First-principles data

When Nb3Te5 (P1) is calculated with GGA-PBEsol, the calculated E_LUMO − E_HOMO is 0.000 eV. When a neutral Sb vacancy (site 2 of 2) in In7PAs4Sb2 (P1) (28-atom cell) is calculated with GGA-PBEsol, the calculated E_LUMO − E_HOMO is 0.000 eV. When a neutral germanium vacancy (site 5 of 12) in ordered Sn0.0625Ge0.75Si0.1875 (P3m1) (64-atom cell) is calculated with HSEsol (remark: doubtful: the moment doesn't fit the electron count, so bands are partly filled on this k-mesh), the calculated E_LUMO − E_HOMO is 0.000 eV, the total spin moment per cell is 1.5 μB and the maximum local spin moment is 0.241 μB. We ran HISS on MgHfPt2Bi2 (Fdd2) and found that its calculated E_LUMO − E_HOMO is 0.176 eV.